Computed values

Crystal  Symmetry  System  Method  Remark  γ_surf [J m-2]
(100)-oriented YFePdSi₂ surface  I4̄m2, tetragonal  9.9 Å film  SevenNet-l3i5 (machine-learned potential)  -  1.46
Sc2In3  P4/m  (100) surface, 3.5 Å film  HSE  doubtful: it includes the strain energy of another functional's geometry  1.11